Computed values

Compound	Symmetry	Case	Method	Result
Co(VO)2(PO4)2·4H2O	P-1, no. 2	-	r2SCAN+U and HSE06	ε_∞ 2.81; lattice contribution to the static dielectric constant 2.99; refractive index n 1.68; refractive index anisotropy (Δn) 0.011; below-bandgap Fresnel reflectance 0.064; α_el 23.5 Å³ per formula unit
BaLa2PtO5	P4/mbm	Pt 4f7/2 core level	HSE06	VBM-referenced binding energy (BE) 70.63 eV